Computed values

Formula	Case	Functional	Zero-point energy [eV]
gaseous Al(NEt2)⁺	doublet, cation of: (diethylamido)aluminium	ωB97X-D3(BJ)	3.770